SnPbCaSrO6 [Cm] | SevenNet-0+D3(BJ) (machine-learned potential) (remark: doubtful: the cell and its end members may not have kept one structure) | mixing enthalpy with respect to C2/m Sr2PbSnO6 and C2/m Ca2PbSnO6: 4.289 meV/atom